Computed values

Q: What does hybrid DFT (HSE06) give for K7Na8MoC16 (space group Pm)?
A: The theoretical band gap is 1.93 eV.

Task: estimate the hybrid DFT (HSE06) result for Gd2MgZrO6 (space group P2_1/c).
Answer: theoretical band gap 6.15 eV